Simulation summary

| formula | symmetry | case | method | remark | ΔE_sub [eV] |
|---|---|---|---|---|---|
| trigonal Al2GaN2P | P3m1, no. 156 | Mg(Al) center (site 3 of 4), 1-in-16 replacement | DFT (PBEsol) | - | -0.19 |
| In6AlSb7 | Cm | Sn substituting for In (site 4 of 6), 1 in 18 | HSE06 hybrid DFT | doubtful: it includes the strain energy of another functional's geometry | 1.11 |
| triclinic HgIn2Te2 | P-1, no. 2 | Pb(In) center (next to 2 Hg and 4 Te), 1-in-12 replacement | r2SCAN meta-GGA | - | 0.04 |
| monoclinic Hf3PtS8 | C2/m, no. 12 | Bi(S) center (site 3 of 4), 1-in-24 replacement | rVV10 | doubtful | 2.50 |
| L12 Ir3V | - | Pt(V) center, 1-in-8 replacement | SOGGA | - | 2.49 |
| rhombohedral FeNi4 | R-3m, no. 166 | Co(Ni) center (next to 3 Fe and 9 Ni), 1-in-28 replacement | PET-OMat-S (machine-learned potential) | - | 0.06 |
| Lu2Si2O7 | C2/m | Li substituting for Si, 1 in 6 | DFT (PBEsol) | - | 10.69 |
| orthorhombic MoPt2 | Cmcm, no. 63 | Pb(Mo) center, 1-in-12 replacement | PET-MAD-S 1.6 (machine-learned potential) | - | 1.85 |
| tetragonal CoIn5La | P4/mmm, no. 123 | Zr(La) center, 1-in-4 replacement | AM05 | doubtful: it includes the strain energy of another functional's geometry | 1.06 |
| trigonal Mo3S3Se5V | P3m1, no. 156 | As(Se) center (site 4 of 5), 1-in-15 replacement | r2SCAN+D3(BJ) | - | 1.62 |
| monoclinic ordered Mg0.125Zn0.875S0.625Se0.375 | Cm, no. 8 | Br(S) center (site 3 of 5), 1-in-10 replacement | r2SCAN+D3(BJ)-ATM | - | 2.24 |
| tetragonal Fe2PdZr5 | I4/mcm, no. 140 | Ni(Fe) center, 1-in-8 replacement | PET-OMat-S (machine-learned potential) | - | -0.49 |